Computed values

a-Al2O3 (7.2 OH/nm²), N atom (in a molecule with no bond to the surface; bonded to 3 Si) of intact adsorbed trisilylamine, surface coverage 0.90 nm⁻² by HSE06 ΔSCF on r²SCAN+rVV10 geometries (remark: not checked against measurements; one small patch, and a learned potential made the glass; the surface is metastable, as it has a lower form) → N 1s CLS relative to N coordinated to 3 Si in an isolated SiH3(NSi2H6) molecule -1.24 eV
Mo(110), with half a layer of O in threefold hollows (2×1), N atom (in C9H24HfN3; bonded to 2 C and Hf; one of 2 alike) of reacted Hf(NEtMe)4 (split into C9H24HfN3 (on Mo and O) and C3H8N (on Mo)), coverage 0.55 per nm² by RPBE ΔSCF on r²SCAN+rVV10 geometries (remark: not checked against measurements; other products may be lower) → core-level N 1s binding-energy shift (relative to N bonded to 2 C and Hf in gaseous Hf(NEtMe)4, after adding the adsorbate-free surface's work function) 0.04 eV
Al2O3 on (0001)-oriented GaN, N atom (bonded to 3 Ga at 1.84 to 1.85 Å; 2.1 Å from the defect's centre; 6.2 Å into the GaN from the interface at the N face (000-1) of GaN) at a Ga vacancy (charge -3; 6.1 Å into the GaN from the interface at the Ga face (0001) of GaN) in a stack by PBEsol ΔSCF on HSE06 geometries (remark: atoms' shifts narrowly missed their lab check; one small model of the interface; the glass has partly ordered) → shift in the nitrogen 1s core-electron binding energy from its mean inside the pristine GaN -2.40 eV, initial-state term of the N 1s XPS chemical shift, measured from the mean peak position within the GaN layer of the defect-free model -2.46 eV, core-hole screening term in the nitrogen 1s photoemission shift from the mean line inside the GaN before the defect is introduced 0.06 eV
hydroxylated monoclinic HfO2(-111), with 2.3 terminal OH and 2.3 bridging OH per nm², N atom (in C10H24N3W; bonded to C and W, and to Hf of the surface) of the adsorbed product of the step O-H* + W(NtBu)2(NMe2)2 → O-W(NtBu)2(NMe2)* + HNMe2, coverage 0.76 per nm² by PBEsol ΔSCF on r²SCAN+rVV10 geometries (remark: not checked against measurements; the product may have lower forms) → core-level N 1s binding-energy shift (relative to N bonded to C and W in gaseous W(NtBu)2(NMe2)2) -0.22 eV
beta-Si3N4 (0001) (clean surface), N atom (in C10H29N5Ta; bonded to 2 C and Ta, and to Si of the surface; N-C 1.48 to 1.49 Å, N-Ta 2.58 Å, N-surface Si 1.80 Å) of reacted Ta(NMe2)5 (split into C8H23N4Ta (on N and Si), H (on N) and C2H6N (on Si)), surface coverage 0.67 nm⁻² by HSE06 ΔSCF on r²SCAN+rVV10 geometries (remark: not checked against measurements; the surface is metastable, as it has a lower form; other products may be lower) → N 1s core-level shift referenced to N with 2 C neighbours and one Ta neighbour in Ta(NMe2)5 vapour, averaged over 5 such atoms 2.01 eV
Al2SiO5 on (0001)-oriented GaN, N atom (bonded to 3 Ga at 1.94 to 1.95 Å and 1 Ge at 2.02 Å; bonded to the added Ge; 1.6 Å into the GaN from the interface at the Ga face (0001) of GaN) at a Ga dangling bond (backed by three N) with Ge in place of the Ga (charge 0; 0.6 Å into the GaN from the interface at the Ga face (0001) of GaN) in a stack by r²SCAN ΔSCF on HSE06 geometries (remark: atoms' shifts narrowly missed their lab check; one small model of the interface) → shift in the nitrogen 1s core-electron binding energy from its mean inside the pristine GaN -0.09 eV
a-InGaZnO4 (6.9 OH/nm²), N atom (bonded to 2 C and Hf, and to Ga of the surface) of intact adsorbed HfCp(NMe2)3, surface coverage 0.86 nm⁻² by PBEsol ΔSCF on r²SCAN+rVV10 geometries (remark: not checked against measurements; one small patch, and a learned potential made the glass; the surface is metastable, as it has a lower form) → nitrogen 1s core-electron binding-energy shift relative to N bonded to 2 C and Hf in gaseous HfCp(NMe2)3, averaged over 3 such atoms 0.32 eV
Si3N4/Si(111), N atom (bonded to 1 H at 1.01 Å and 2 Si at 1.76 to 1.77 Å; 2.4 Å from the defect's centre; 1.2 Å into the amorphous Si3N4 from the interface) at an N vacancy (charge -1; 2.2 Å into the amorphous Si3N4 from the interface) in a stack by HSE06 ΔSCF (remark: atoms' shifts narrowly missed their lab check; one small model of the interface) → N 1s core-level shift (CLS) referenced to the same atom in the defect-free cell -0.34 eV